DFT results

gas-phase dissociation AsH2(iPr) → AsH(iPr) + H by CCSD(T)//ωB97X-D3(BJ) (remark: not checked against measurements) -> bond dissociation energy at 0 K 3.10 eV
the gas-phase dissociation ScH(vinyl)2 → ScH(vinyl) + C2H3 by B2GP-PLYP-D3(BJ)//ωB97X-D3(BJ) (remark: not checked against measurements) -> bond dissociation energy at 0 K 3.61 eV
the gas-phase dissociation ZrCpCl3 → ZrCl3 + Cp by B2GP-PLYP-D3(BJ)//ωB97X-D3(BJ) (remark: not checked against measurements) -> bond dissociation energy at 0 K 4.44 eV
the gas-phase dissociation AlCl2(PH3) → AlCl2 + PH3 by r2SCAN-D4//ωB97X-D3(BJ) (remark: not checked against measurements) -> bond dissociation energy at 0 K 0.59 eV
H atom loss from gaseous SnH₂Br₂ to form SnHBr₂ by ωB97M-V//ωB97X-D3(BJ) (remark: not checked against measurements) -> bond dissociation energy at 0 K 2.98 eV
the gas-phase dissociation Al(GeH3)Cl2 → Al(GeH3)Cl + Cl by ωB97M-V//ωB97X-D3(BJ) (remark: not checked against measurements) -> bond dissociation energy at 0 K 5.02 eV
the gas-phase dissociation CHF2Br → CHF2 + Br by B2GP-PLYP-D3(BJ)//ωB97X-D3(BJ) (remark: not checked against measurements) -> bond dissociation energy at 0 K 2.84 eV
gas-phase dissociation TiF4(NCMe) → TiF3(NCMe) + F, NCMe: acetonitrile by PBE0-D3(BJ)//ωB97X-D3(BJ) (remark: not checked against measurements) -> bond dissociation energy at 0 K 5.23 eV
the gas-phase dissociation RuO → Ru + O by CCSD(T)//ωB97X-D3(BJ) (remark: not checked against measurements; some of this molecule's thresholds have a large triples correction; an atom's spin-orbit lowering may be too small) -> bond dissociation energy at 0 K 4.84 eV
the gas-phase dissociation MgEt(OH) → MgEt + OH by ωB97M-V//ωB97X-D3(BJ) (remark: not checked against measurements) -> bond dissociation energy at 0 K 4.73 eV
the gas-phase dissociation SiMeF → SiMe + F by PBE0-D3(BJ)//ωB97X-D3(BJ) (remark: not checked against measurements) -> bond dissociation energy at 0 K 6.10 eV
gas-phase dissociation Ir(acac)(CO) → Ir(acac) + CO, acac: acetylacetonato by r2SCAN-D4//ωB97X-D3(BJ) (remark: not checked against measurements) -> bond dissociation energy at 0 K 3.43 eV
gas-phase dissociation Hmmp → (CH3)2COH + CH2OMe, parent molecule: 1-methoxy-2-methyl-2-propanol by ωB97M-V//ωB97X-D3(BJ) (remark: not checked against measurements) -> bond dissociation energy at 0 K 3.52 eV
H atom loss from gaseous BiH₃ to form BiH₂ by r2SCAN-D4//ωB97X-D3(BJ) (remark: not checked against measurements) -> bond dissociation energy at 0 K 2.43 eV
Br atom loss from gaseous C₂F₅Br to form C₂F₅, parent molecule: bromopentafluoroethane by B2GP-PLYP-D3(BJ)//ωB97X-D3(BJ) (remark: not checked against measurements) -> bond dissociation energy at 0 K 2.80 eV
Cl atom loss from gaseous SnHCl₃ to form SnHCl₂ by PBE0-D3(BJ)//ωB97X-D3(BJ) (remark: not checked against measurements) -> bond dissociation energy at 0 K 3.68 eV
the gas-phase dissociation GeF4(NH3) → GeF4 + NH3 by r2SCAN-D4//ωB97X-D3(BJ) (remark: not checked against measurements) -> bond dissociation energy at 0 K 0.78 eV
gas-phase dissociation MgCl(OMe) → MgCl + OCH3 by PBE0-D3(BJ)//ωB97X-D3(BJ) (remark: not checked against measurements) -> bond dissociation energy at 0 K 3.74 eV
the gas-phase dissociation CF2BrI → CF2I + Br by PBE0-D3(BJ)//ωB97X-D3(BJ) (remark: not checked against measurements) -> bond dissociation energy at 0 K 2.62 eV
the gas-phase dissociation IrCp(CNMe) → Ir(CNMe) + Cp, CNMe: methyl isocyanide by PBE0-D3(BJ)//ωB97X-D3(BJ) (remark: not checked against measurements; a ground state's spin is unsure) -> bond dissociation energy at 0 K 3.17 eV
the gas-phase dissociation MoCp(CO)2 → MoCp(CO) + CO by ωB97M-V//ωB97X-D3(BJ) (remark: not checked against measurements; a ground state's spin is unsure) -> bond dissociation energy at 0 K 1.94 eV
gas-phase dissociation ReO3(OMe) → ReO3 + OCH3 by r2SCAN-D4//ωB97X-D3(BJ) (remark: not checked against measurements) -> bond dissociation energy at 0 K 4.23 eV
the gas-phase dissociation NbF5(NH3) → NbF5 + NH3 by B2GP-PLYP-D3(BJ)//ωB97X-D3(BJ) (remark: not checked against measurements) -> bond dissociation energy at 0 K 1.22 eV
H atom loss from gaseous RhH(OAc)₂ to form Rh(OAc)₂ by r2SCAN-D4//ωB97X-D3(BJ) (remark: not checked against measurements) -> bond dissociation energy at 0 K 2.69 eV
gas-phase dissociation CuCl(py) → CuCl + pyridine, py: pyridine by PBE0-D3(BJ)//ωB97X-D3(BJ) (remark: not checked against measurements) -> bond dissociation energy at 0 K 1.93 eV
the gas-phase dissociation AlFI → AlF + I by r2SCAN-D4//ωB97X-D3(BJ) (remark: not checked against measurements) -> bond dissociation energy at 0 K 1.80 eV
gas-phase dissociation Al(hfac) → Al + hfac, hfac: hexafluoroacetylacetonato by B2GP-PLYP-D3(BJ)//ωB97X-D3(BJ) (remark: not checked against measurements) -> bond dissociation energy at 0 K 5.42 eV
gas-phase dissociation InMe3(py) → InMe3 + pyridine, py: pyridine by PBE0-D3(BJ)//ωB97X-D3(BJ) (remark: not checked against measurements) -> bond dissociation energy at 0 K 0.70 eV
gas-phase dissociation InH2(OiPr) → InH2 + OiPr by ωB97M-V//ωB97X-D3(BJ) (remark: not checked against measurements) -> bond dissociation energy at 0 K 3.38 eV
H atom loss from gaseous C₂H₂ to form C₂H, parent molecule: acetylene by r2SCAN-D4//ωB97X-D3(BJ) (remark: not checked against measurements) -> bond dissociation energy at 0 K 5.55 eV
gas-phase dissociation Ti(OMe)4 → Ti(OMe)3 + OCH3 by B2GP-PLYP-D3(BJ)//ωB97X-D3(BJ) (remark: not checked against measurements) -> bond dissociation energy at 0 K 4.12 eV
gas-phase dissociation Zr(SiH3)(OMe)3 → Zr(OMe)3 + SiH3 by r2SCAN-D4//ωB97X-D3(BJ) (remark: not checked against measurements) -> bond dissociation energy at 0 K 2.48 eV